At the DFT-r2SCAN level, near-interface V_N, Si3N4 on the polar faces of GaN (depth 3.7 Å in a-Si3N4 from interface 2 with the N face (000-1) of GaN, site with 3 Si neighbours) (remark: one site in one model; includes a wider rearrangement of the stack; not converged with the cell's size; the same calculation in HSE06 missed its lab check) shows a spacing of the (q/q−1) and (q+1/q) charge transition levels, U_eff = ε(q/q−1) − ε(q+1/q), at q = +2 of 0.16 eV.